Computed values

## BiAu3Se4 (I-42m)
MVS results
reflectance at 589 nm: 18.87 %
refractive index at 589 nm: 2.267
extinction coefficient at 589 nm: 0.711
refractive index at 193 nm: 1.969
extinction coefficient at 193 nm: 1.461